Calculated properties

Within rev-vdW-DF2, cyclo[C(CH2O)CHCHCHCH]* → cyclo[C(CH2)CHCHCHCH]* + O* on Ir(100) (remark: the barrier may be too low, as DFT didn't follow the whole path) is found to have a TS O···C distance (bond cleavage) of 2.19 Å, a transition-state imaginary-mode wavenumber with immobile slab atoms, sign dropped of 165 cm-1, a total net Bader charge of the adsorbed species in the TS geometry of -0.77 e and a ΔZPE‡ (forward) of -0.07 eV.